First-principles data

PBEsol run on ordered Cd0.5Zn0.5Te (#115), point defect Mn_Zn, 1 out of 8 finished: net spin magnetization integrated over the cell = 5 μB, highest spin magnetic moment among all atomic sites = 4.253 μB
PBEsol run on Pt6S7O (#155) finished: density of electronic states g(E) within roughly 0.4 eV on either side of the Fermi level = 0.935 states/eV per atom
HISS run on MgPb3S3Se (Cm) finished: calculated minimum direct band gap = 1.977 eV, hole effective mass mh* harmonically averaged over directions = 0.240 m_e
r2SCAN run on Hf3Ti2In3 (P63/mcm), Mg substituting for In, 8.33% Mg finished: density of electronic states g(E) within roughly 0.4 eV on either side of the Fermi level = 1.025 states/eV per atom
BEEF-vdW run on Ru2Ge (#62) finished: V/N = 14.2 Å³/atom
HISS run on Ca2Pb3As3O12Br (P63/m) finished: V/N = 15.5 Å³/atom
HSE06+BSE run on (001) PdRb2H2 surface (#139), 12.7 Å slab finished: lowest direct exciton binding energy = 0.643 eV, lowest bright exciton energy = 1.151 eV
r2SCAN+D3(BJ) run on SnTe2 (P-3m1) finished: length of lattice vector a = 4.259 Å, lattice parameter c = 5.870 Å
r2SCAN+rVV10 run on SnSb2Te4 (#166), point defect Pt_Sn, 1 out of 4 (remark: doubtful: the moment doesn't fit the electron count, so bands are partly filled on this k-mesh) finished: net spin magnetization integrated over the cell = 1.103 μB, highest spin magnetic moment among all atomic sites = 0.251 μB
rev-vdW-DF2 run on Hf2CSe (P63/mmc), (11-20) surface, 6.8 Å film (remark: doubtful: it includes the strain energy of another functional's geometry) finished: surface energy = 2.41 J m⁻²
r2SCAN run on Ni5S5O3 (#8) finished: V/N = 13.2 Å³/atom
HSE06 run on Ga5N2PAs2 (#160) finished: calculated band gap = 0.00 eV
LDA run on Ni2La2GeAs (#187), neutral point defect Ge_As, relative to the pure elements, supercell of 24 atoms (remark: doubtful: it includes the strain energy of another functional's geometry) finished: formation energy E_f = 1.23 eV
HSE06 run on AlHf4Ge7 (#5), point defect Zn_Al, 1 out of 4 finished: ΔE_sub = 0.42 eV
PBEsol run on ZnPd6Cr (#47) finished: density of electronic states g(E) within roughly 0.4 eV on either side of the Fermi level = 0.990 states/eV per atom, highest spin magnetic moment among all atomic sites = 2.740 μB
r2SCAN run on (001) Ag4Zr surface (#71), 14.5 Å slab finished: mean nearest-neighbor separation = 2.866 Å, slab thickness between the outermost nuclei = 13.11 Å, minimum atomic pair distance r_min = 2.850 Å
N12 run on (110) MoHfO4 surface (#141), 7.0 Å slab finished: magnetic moment = 0.33 μB/atom
r2SCAN run on (100) Ru5V3 surface (#55), 10.4 Å slab finished: density of electronic states g(E) within roughly 0.2 eV on either side of the Fermi level = 0.684 states/eV per atom
HSE06 run on Ti8Cd2CuAg (Pmm2) finished: density of electronic states g(E) within roughly 0.4 eV on either side of the Fermi level = 0.581 states/eV per atom
HSE06 run on ZrTi2Fe3 (P4/mmm) (remark: doubtful) finished: density of electronic states g(E) within roughly 0.4 eV on either side of the Fermi level = 0.164 states/eV per atom
HSE12s run on SnBi2CaO6 (#146) finished: calculated maximum bandgap in the neighbourhood of the Fermi energy = 4.341 eV, calculated gap between the highest occupied and lowest unoccupied levels = 4.341 eV
r2SCAN run on ScY2Te2 (#127), point defect Ti_Y, 1 out of 12 finished: length of lattice vector a = 8.073 Å, lattice parameter c = 4.008 Å, average distance from the dopant site to its 6 nearest neighbors = 3.011 Å, ΔV/V (per-atom volumes) = -1.737 %
SevenNet-l3i5 (machine-learned potential) run on Al5InP2As4 (#6), neutral point defect v_As (site 2 of 4), relative to the pure elements, supercell of 24 atoms finished: formation energy E_f = 2.19 eV
SCAN+rVV10 run on (100) Ru5Ta2As surface (#55), 13.5 Å slab (remark: doubtful: it includes the strain energy of another functional's geometry) finished: surface energy = 3.03 J m⁻²